First-principles data

Calculations on W diffusion along the Σ11 (113)[1-10] symmetric tilt grain boundary in bcc Mo with RPBE (remark: the same calculation in r2SCAN missed its lab check) yield a substitutional tungsten energy relative to the most stable tungsten state there of 0.00 eV and an energy penalty for W as an interstitial or interstitialcy relative to its most stable state there of 1.11 eV.